{"compound": "Ca3FeGe2O8", "space_group": "C2/c", "method": "r²SCAN", "largest spin moment on one atom [μB]": 3.620}
{"compound": "WSiC2", "space_group": "P6_3mc", "method": "MACE-MPA-0 (machine-learned potential)", "volume [Å³ per atom]": 11.7}
{"compound": "Sc2AgCu", "space_group": "P4mm", "method": "PBEsol", "calculated band gap [eV]": 0.00}
{"compound": "InOF", "space_group": "Fddd", "method": "HSE06@PBE", "calculated band gap [eV]": 2.86}